Simulation summary

Within HISS+SOC, MgCu2SiSe4 (Pmn21) (-2.4% uniaxial strain along [010]) is found to have a computed band gap of 2.58 eV.
Hf₃CN₂ (Immm) was studied in DFT-HSE06, where its computed band gap equals 0.00 eV.
LiFeO3 (R-3) was studied in PBEsol+SOC, where its computed band gap equals 0.70 eV.
Sc3Y2Al2N7 (R-3m) was studied in DFT-r2SCAN, where its computed band gap equals 0.61 eV.
HfMoS₃Te (P3m1) (biaxially strained by -0.8% in the (0001) plane) was studied in DFT-HSE06, where its computed band gap equals 0.00 eV.
Within GFN1-xTB (tight binding), GeSi₇ (P3m1) (biaxially strained by -0.5% in the (101̄0) plane) is found to have a computed band gap of 0.34 eV.
Ag2O3 (Fdd2) (-3% biaxial strain in the (100) plane, other dimensions held) was studied in DFT-HSE06, where its computed band gap equals 1.99 eV.
Within r2SCAN+D4, BaSrB₂O₅ (P1) is found to have a computed band gap of 4.77 eV.
YInSc₂Te₂ (P4mm) (biaxially strained by +1.6% in the (001) plane) was studied in DFT-HSE06, where its computed band gap equals 0.00 eV.
TiNbGe (P4/nmm) was studied in SOGGA, where its computed band gap equals 0.00 eV.
MgY₂F₈ (C2/m) (uniaxial strain ∥ [010]: +3%, transverse dimensions constant) was studied in DFT-r2SCAN, where its computed band gap equals 8.10 eV.
Within DFT-PBEsol, CsYS₂ (R3̄m) is found to have a computed band gap of 1.98 eV.